Crystal  Space group  Theory  Average DOS within approximately ±0.4 eV of the Fermi level [states/eV per atom]
orthorhombic CoNi3Si8  Cmmm  GGA-PBE  0.192